crystal; space group; functional; result
barium zinc arsenide (Ba2ZnAs2); Cmc2_1, no. 36; r²SCAN+rVV10; "rate of change of the band gap with pressure 20.6 meV/GPa; computed change in band gap per unit volumetric strain -0.72 eV; computed volume deformation potential of the minimum direct band gap -1.34 eV; bulk modulus −V(∂P/∂V) 34.9 GPa"
yttrium gallium germanide (Y4GaGe3); Pmm2, no. 25; r2SCAN; V/N 23 Å³ per atom
silver titanium molybdenum oxide (AgTiMoO6); P1, no. 1; r2SCAN; total magnetic moment per atom 0.0 Bohr magnetons per atom
Li-Nb-Co-Ga compound LiNbCoGa; F-43m, no. 216; r2SCAN; "nearest-neighbour Li–Ga distance 2.55 Å; nearest-neighbour Li–Nb distance 2.55 Å; nearest-neighbour Nb–Co distance 2.55 Å"
Ti12PtSn3; Pmmm; r2SCAN; total magnetic moment per atom 0.1 Bohr magnetons per atom
Ba-La-Y-Ru compound BaLa2YRu; P4/mmm, no. 123; r2SCAN; "mean Bader effective charge QB of Ba 0.63 e; mean Bader effective charge QB of La 0.62 e; mean Bader effective charge QB of Y 0.63 e; mean Bader effective charge QB of Ru -2.44 e"
Mg8Sn3Ge; Pm-3m; r2SCAN; "Bader volume averaged over Mg sites 7.9 Å³; Bader volume averaged over Sn sites 59.8 Å³; Bader volume averaged over Ge sites 53.3 Å³"
α-RhBi2; -; r2SCAN; "CIELAB lightness L* 80; CIE a* 0.00; b* -2; C* 2"
Sc-Nb-Ni compound ScNbNi6; Pmm2, no. 25; r2SCAN; "CIELAB lightness L* 81; CIE a* -1; b* 2; C* 2"
Sc-Mn-Rh compound ScMnRh6; P4/mmm, no. 123; r2SCAN; "shortest Rh–Rh bond length 2.66 Å; nearest-neighbour Mn–Rh distance 2.69 Å; nearest-neighbour Sc–Rh distance 2.73 Å"
Sr-Sn-Bi compound Sr2Sn3Bi3; P-62m, no. 189; r²SCAN+rVV10; density of states at the Fermi energy 0.37 per eV per atom
Ga-Bi compound Ga5Bi; Cmmm, no. 65; r2SCAN; "spectral extent of optical hyperbolicity 0.00 eV; mean ε2 over 800–2500 nm (interband only, no Drude term) 76"
V-Mo-Cr compound VMoCr2; Fm-3m, no. 225; r2SCAN; "magnetic moment on the vanadium atom -1.24 μB; magnetic moment on the molybdenum atom -0.59 μB; magnetic moment on the chromium atom 1.34 μB"
V-Mn-Al compound VMn2Al5; I4/mmm, no. 139; r2SCAN; "C11 205 GPa; C12 66.0 GPa; C13 59.3 GPa; C33 199 GPa; C44 113 GPa; C66 126 GPa"
MgCO3·3H2O; P2_1/c, no. 14; r²SCAN+rVV10; "nearest-neighbour H–O distance 0.97 Å; nearest-neighbour C–O distance 1.27 Å; nearest-neighbour Mg–O distance 2.01 Å"
barium manganese neptunium sulfide (Ba3MnNpS6); R-3c, no. 167; r²SCAN+rVV10; effective electron mass in the c direction 11 mₑ